{"compound": "pristine NiSi(010) in the Pnma setting with b as the smallest lattice parameter", "system": "I atom (bonded to Si) of intact adsorbed SiI4, adsorbed at a surface density of 0.89 × 10¹⁴ per cm²", "method": "RPBE ΔSCF on r2SCAN+rVV10 geometries", "remark": "its lab check passed, but had no case like this; the thin slab distorts; the surface is metastable, as it has a lower form; partly dissociated, with a bond stretched by over 18%; at best metastable, as a reacted form is lower; a charge-transfer final state, so the main line may lie higher", "binding energy of the I 3d5/2 photoemission line (zero at the Fermi level, calibrated using one measured line) [eV]": 619.72}
{"compound": "fluorinated rutile GeO2(110), with 5.6 terminal F and 5.6 bridging F per nm²", "system": "recoil ejection of GeF from the surface, kick along the outward normal to the group GeF as a whole with ligands that it shared with its neighbours, which has 4 Ge-O, 1 Ge-F and 1 F-Ge bonds to the surface and whose Ge lies 1.96 Å below the highest atom, 1.07 nm² cell at 0 K, one trajectory after a recoil of 18.0 eV", "method": "r2SCAN molecular dynamics", "ΔPE at 8.77 fs [eV]": 2.47, "ΔPE at 18.69 fs [eV]": 4.49, "ΔPE at 30.06 fs [eV]": 7.34, "ΔPE at 42.26 fs [eV]": 9.45, "ΔPE at 57.77 fs [eV]": 10.76, "ΔPE at 79.45 fs [eV]": 12.46}
{"compound": "a Si dangling bond (backed by two Si and one Ge) with B in place of the Si near the interface of HfO2/SiO2 on Si0.75Ge0.25(001) strained to Si", "system": "0.5 Å into the Si0.75Ge0.25 from interface 1, the upper (001) face of Si0.75Ge0.25 against SiO2", "method": "HSE06", "remark": "one site in one model", "net spin moment, q = 0 [Bohr magnetons]": 0.00, "closest-neighbor bond length of the B atom, to Si, charge state 0 [Å]": 2.047, "partial charge of the boron atom from intrinsic atomic orbitals, charge state 0 [e]": -0.41}
{"compound": "GaP", "space_group": "F-43m", "system": "C_P substitutional defect at a 30° Shockley partial with P core, Burgers vector 1/6⟨112⟩, line along ⟨110⟩, glide plane (111), core structure: glide set, with its core atoms paired along the line, one defect per 15.4 Å of line", "method": "HSE06 on r2SCAN geometries", "remark": "the same calculation in r2SCAN missed its lab check in Si; includes the potential of a charged line, which depends on the cell", "binding energy to the dislocation (positive = attractive) at a Fermi level 0.36 eV above the VBM [eV]": 0.51, "binding energy to the dislocation (positive = attractive) at a Fermi level 1.34 eV above the VBM [eV]": 0.51}
{"compound": "β-Ga2O3", "space_group": "C2/m", "system": "Pt on Ga's site, charge 0, spin 1/2, on the Ga site with 6 O at a mean 2.00 Å, about C1 symmetry", "method": "r2SCAN on HSE06 geometries", "combined contribution of all gallium atoms to the net spin magnetisation [electrons]": 0.01, "combined contribution of all oxygen atoms to the net spin magnetisation [electrons]": 0.38, "combined contribution of all platinum atoms to the net spin magnetisation [electrons]": 0.61}
{"compound": "surface reaction CH3CH2I(ad) → CH2CH2I(ad) + H(ad) on ethylbenzene-modified Mo(110) (1.7 molecules nm⁻²)", "system": "1.75 nm² cell, PhEt: ethylbenzene", "method": "rev-vdW-DF2", "remark": "the layer rearranges into a higher form than its reference, and a lower one may exist; the search may have missed a lower arrangement of the layer; the saddle is mainly another motion than the bond's breaking; a reactant or product has no intact minimum; further bonds break past the saddle", "C-H bond length in the transition state (breaking bond) [Å]": 1.18, "magnitude of the imaginary frequency at the transition state in the rigid-slab approximation [1/cm]": 42, "net Bader charge of the adsorbate at the transition state [e]": -0.47, "ΔZPE‡ (forward) [eV]": -0.08}
{"compound": "interstitial O near the interface of SiO2 on the polar faces of 4H-SiC", "system": "0.4 Å into the amorphous SiO2 from interface 2, the C face, (000-1), of 4H-SiC against SiO2, bonded to 1 C + 1 Si at charge +1, bonded to 3 Si at charge -2", "method": "HSE06", "remark": "one site in one model", "net spin moment, q = 0 [Bohr magnetons]": 0.00, "closest-neighbor bond length of the O atom, to C, charge state 0 [Å]": 1.439, "partial charge of the oxygen atom from intrinsic atomic orbitals, charge state 0 [e]": -0.68}
{"compound": "non-crystalline Nb2O5", "system": "reaction Nb-O + H2S → Nb-SH + H-O of one molecule with one Nb-O bond, one bond chosen for a low-lying TS, d(Nb–O) = 3.39 Å, ∠Nb–O–Nb = 113° and 134° from this bond, 5 O on the attacked Nb, 2 Nb on the leaving O", "method": "r2SCAN+rVV10", "remark": "this method missed its lab check on reaction energies; a learned potential made the glass; other bonds change too; the search is unsure in glasses with a metal; the attacked bond doesn't fully break; counted from a lower form of the glass", "Gibbs free energy of reaction at 25 °C with each gas at 1 bar [eV]": 0.03, "Gibbs free energy of reaction at 400 °C with each gas at 1 bar [eV]": 0.68, "Gibbs free energy of reaction at 900 °C with each gas at 1 bar [eV]": 1.51}
{"compound": "bare TiN(100)", "system": "ordered monolayer of the carboxylic acid C12H24O3 (R-COOH → RCOO* + ½ H2, R = 11-hydroxyundecyl), 4.48 molecules per nm², 2 per cell", "method": "rev-vdW-DF2", "number of gauche defects in the chains [per cell]": 0, "average number of bonds anchoring the adsorbate to the surface [per molecule]": 2, "bond length ⟨r(O_mol–Ti_surf)⟩ [Å]": 2.07}
{"compound": "amorphous indium gallium zinc oxide with an atomic ratio of In:Ga:Zn = 1:3:6", "system": "Ga atom (bonded to 4 O; 2.70 Å from the defect) at an O vacancy holding one H (charge +1; as H on metal; the missing O was bonded to 1 Ga and 3 Zn; nearest metals Zn at 1.7 Å, Zn at 2.1 Å, Ga at 2.7 Å, Zn at 2.7 Å and Ga at 3.5 Å)", "method": "r²SCAN", "remark": "such values missed their lab check; a learned potential made the glass", "gallium-71 quadrupolar coupling C_Q [MHz]": 31.0, "asymmetry ηQ of the quadrupole coupling tensor": 0.46}
{"compound": "ZnO", "space_group": "P63mc", "system": "wurtzite-type, uniaxial tension along [2-1-10] superimposed on a constant 4 GPa hydrostatic pressure, other stresses relaxed, stress and strain excluding the hydrostatic preload", "method": "r²SCAN", "stiffness of the softest long-wavelength acoustic mode at a tensile strain of 15% [GPa]": 9.0}
{"compound": "TiI2* → TiI* + I* on Si/Ti-terminated Ti5Si3(0001)", "method": "harmonic transition-state theory on optB88-vdW//rev-vdW-DF2", "remark": "the same calculation in rev-vdW-DF2 missed its lab check on barriers; the program warned about an electronic state", "common logarithm of the rate constant of the back reaction in s⁻¹ per site, at 300 °C and unit coverages": 7.7}
{"compound": "pristine C54 TiSi2(001)", "system": "O atom (in C3CoO3; bonded to C) of reacted Co(CO)3(NO) (split into C3CoO3 (on Si and Ti), N (on Si and Ti) and O (on Si and Ti)), adsorbed at a surface density of 0.64 × 10¹⁴ per cm²", "method": "RPBE ΔSCF on r2SCAN+rVV10 geometries", "remark": "not checked against measurements; the thin slab distorts; the surface is metastable, as it has a lower form; other products may be lower", "O 1s BE shift (after adding the work function of the surface without adsorbates, reference: O attached to C in Co(CO)3(NO) vapor) [eV]": -3.67}
{"compound": "AlIn3As4", "space_group": "P-43m", "system": "Ar interstitial, chemically ordered alloy", "method": "r2SCAN+rVV10", "d_min(Ar–In), q = +2 [Å]": 2.81}
{"compound": "adsorption structure of H2O2 on bare, non-hydroxylated β-Si3N4(0001)", "system": "adsorbed without dissociation, 0.67/nm²", "method": "ωB97M-V//r2SCAN+rVV10", "remark": "not checked against measurements; the surface is metastable, as it has a lower form; at best metastable, as a reacted form is lower in r2SCAN+rVV10", "adsorption energy (negative if bound) [eV]": -1.97}
{"compound": "wet-etch step in which liquid water breaks the Si-C bond of SiF3-CH2SiH3 (cluster model for SiC or SiCO)", "system": "3 additional explicit water molecules, pure water, associative mechanism", "method": "ωB97M-V/C-PCM//B3LYP-D4", "remark": "this method missed its lab check", "product-complex free energy at 25 °C, referenced to the free reactants [kJ mol⁻¹]": -52.9}
{"compound": "ruthenium diffusion in the Cu lattice", "method": "r²SCAN", "remark": "this method missed its lab check", "relative stability of substitutional Ru (energy above the lowest-energy Ru state there) [eV]": 0.00, "ΔE(Ru_Cu–V_Cu) vs. the lowest-energy Ru configuration there [eV]": 1.13}
{"compound": "(Zn, Ti)-codoped w-Al0.67Sc0.33N with Zn on 8.33% and Ti on 8.33% of cation sites", "system": "zero stress, single Al24Sc16Ti4Zn4N48 SQS, lowest-energy unconstrained switching path found, 48 f.u. reversed", "method": "HSE06 on r2SCAN+rVV10 geometries", "calculated bandgap energy (at the transition state) [eV]": 1.9}
{"compound": "hydroxylated α-Al2O3(0001), with 15.3 bridging OH per nm²", "system": "N atom (in a molecule with no bond to the surface; bonded to 2 C and Hf; accepting an H bond from O; one of 4 alike) of intact adsorbed Hf(NEtMe)4, coverage 0.73 per nm²", "method": "HSE06 ΔSCF on r2SCAN+rVV10 geometries", "remark": "its lab check passed, but had no case like this", "binding energy Eb of the nitrogen 1s level with respect to the vacuum level of the surface without adsorbates (calibrated to one measured line) [eV]": 402.27}
{"compound": "transformation of HBr plus Zn(OH)(SH)(H2O)2 into H2S plus ZnBr(OH)(H2O)2 under aqueous conditions", "system": "in pure water, 1 M undissociated molecules, continuum solvation only", "method": "DLPNO-CCSD(T)/CBS//B3LYP-D4 plus ωB97M-V/SMD solvation", "remark": "checked against only a few measurements", "ΔG_rxn at 25 °C [kJ mol⁻¹]": -69.6}
{"compound": "fluorinated monoclinic ZrO2(-111), with 18.0 F per nm²", "system": "ligand transfer F* + SiHCl(CH3)2 → H* + SiFCl(CH3)2, which hands H to a top Zr atom (originally bonded to 5 F and 3 O), 1.33 nm² cell", "method": "HSE06-D3(BJ)//r2SCAN+rVV10", "remark": "not checked against measurements; the starting site has a lower form; the surface is metastable, as it has a lower form", "adsorption energy E_ads prior to reaction, with negative values for exothermic adsorption [eV]": -0.76, "ΔE from separated reactants to adsorbed products, prior to desorption [eV]": 0.00, "overall reaction energy for the lowest-energy surface structure found, separated reactants to separated products [eV]": 0.26}
{"compound": "isolated Ta adatom at the A-type step (square microfacet) of Au(111)", "method": "r2SCAN+rVV10", "remark": "this method missed its lab check on barriers; the adatom is metastable, as it's lower once it enters or rearranges the surface; it may sink or react before it hops", "hopping activation energy on the upper side of the step, on the terrace [eV]": 0.063, "step-edge diffusion barrier (hopping along the step's foot) [eV]": 0.615}
{"compound": "O vacancy in the near-interface region of SiO2 on polar-face GaN", "system": "6.1 Å into the amorphous SiO2 from interface 1, the Ga face, (0001), of GaN against SiO2, total charge 0, reaction: Si-Si + H2 → Si-H + H-Si", "method": "HSE06", "remark": "one path at one site in one model; may include a change elsewhere in the stack; not checked against measurements", "forward reaction barrier [eV]": 1.97, "activation energy of the reverse reaction [eV]": 3.85, "reaction energy ΔEr (EFS − EIS) [eV]": -1.88}
{"compound": "reaction N2H4* → 2 NH2* on Rh(111) precovered with 1.9 (MeCp) per nm²", "system": "slab cell with a surface area of 1.57 nm²", "method": "rev-vdW-DF2", "remark": "this method missed its lab check on clean surfaces' barriers; the clean surface's cell may differ in width", "coverage-induced shift of the transition-state energy from its clean-surface value, both relative to the gas phase [eV]": 0.41}
{"compound": "transition state for protolytic cleavage in the gas-phase reaction of RuOF4 and CH3CH(CH3)OH to form RuO(CH3CH(CH3)O)F3 plus HF", "system": "along the singlet reaction coordinate", "method": "ωB97X-D3(BJ)", "length of the forming H–F bond [Å]": 1.19, "MBO of the forming H–F bond": 0.44}
{"compound": "wurtzite AlN", "space_group": "P63mc", "system": "substitutional Zn on the Al site next to substitutional Be on the Al site, ground-state configuration in each charge state", "method": "DD-r2SCAN", "remark": "the pair may not be bound; not checked against measurements", "P_min (q = -2, EF at VBM), lowest principal value of the elastic dipole tensor Pij (P > 0 for expansion) [eV]": -10.6, "second-largest principal value of the elastic dipole tensor Pij at q = -2 with the Fermi level at the valence band edge (positive sign for expansion) [eV]": 8.1, "largest eigenvalue of the defect force-dipole tensor at charge -2, with the Fermi level at the valence band edge (positive when the defect expands the lattice) [eV]": 8.4}
{"compound": "ZrSiO4", "space_group": "I41/amd", "system": "P on Si's site next to interstitial H, charge -1, spin 1/2, about C1 symmetry, nucleus: O with 1 Si at 1.61 Å and 2 Zr at 2.19 to 2.20 Å, 2.2 Å from the atom with the most spin", "method": "PBEsol on HSE06 geometries", "remark": "this charge is never the stable one; the sign means little, as η is near 1", "¹⁷O NQCC [MHz]": -2.55}
{"compound": "C5H6 adsorbate on the aluminum-terminated Ni2Al3 (10-11) surface", "method": "rev-vdW-DF2", "remark": "this method missed its lab check", "adsorption energy E_ads (negative = bound) [eV]": -1.99, "formation energy referenced to gas-phase CH4 and H2 [eV]": 4.01}
{"compound": "polar o-phase (Pca21) Hf0.5Zr0.5O2 (010) film with 6 layers of metal ions and vacuum on both sides", "system": "c is the polar axis, cation planes alternate between Hf and Zr, top and bottom surfaces each carry 2 excess O as peroxide per cell (27 Å²)", "method": "HSE06 on r2SCAN+rVV10 geometries", "remark": "this method missed its lab check; the k-mesh can miss a band edge", "ionization energy from the bulk VBM at the surface with the higher vacuum level [eV]": 10.28, "E_vac − E_VBM(bulk) on the side with the lower vacuum level [eV]": 8.98}
{"compound": "OH-terminated m-HfO2(-111) (terminal OH: 2.3 nm⁻², bridging OH: 2.3 nm⁻²)", "system": "N atom (bonded to O and Co) of intact adsorbed Co(CO)3(NO), adsorbed at a surface density of 0.76 × 10¹⁴ per cm²", "method": "HSE06 ΔSCF on r2SCAN+rVV10 geometries", "remark": "its lab check passed, but had no case like this; a bond of the surface opens", "binding energy Eb of the nitrogen 1s level with respect to the vacuum level of the surface without adsorbates (calibrated to one measured line) [eV]": 405.73}
{"compound": "a-GaZnO (Ga:Zn = 1:5)", "system": "O atom (neighbours Zn at 1.94 Å (which has 4 O), Zn at 1.95 Å (3 O), Zn at 2.00 Å (4 O), Zn at 2.09 Å (5 O); 3.69 Å from the defect) at an O vacancy holding one H (charge 0; as H on metal; the missing O was bonded to 5 Zn; nearest metals Zn at 2.0 Å, Zn at 2.2 Å, Zn at 2.2 Å, Zn at 2.4 Å and Zn at 2.5 Å)", "method": "HSE06 on r2SCAN geometries", "remark": "a learned potential made the glass; it may ionize in a larger cell; this form is never the stable one in HSE06", "atomic s spin population ρs in the PAW sphere [electrons]": 0.008, "p-orbital spin population in the atom's PAW sphere [electrons]": 0.049}
{"compound": "6-atom Zn cluster on the bare RuAl(110) surface", "system": "most stable structure located, not reacted with the substrate", "method": "r2SCAN+rVV10", "remark": "this method missed its lab check; a larger cell may hold a lower, longer shape; the program warned about an electronic state; the slab's magnetism may be an artefact", "average adatom–adatom binding energy per atom of the cluster, isolated-adatom reference (positive = attractive) [eV]": 0.20, "ΔE for detaching one adatom to infinite separation on the surface [eV]": 0.33, "energy per atom relative to the bulk metal [eV]": -0.50, "energy released per atom on forming the adsorbed cluster from free gas-phase atoms (positive if exothermic) [eV]": 2.19, "reaction energy for dissociation into adsorbed fragments of 4 and 2 atoms [eV]": 0.45, "reaction energy for dissociation into adsorbed fragments of 3 and 3 atoms [eV]": 0.02}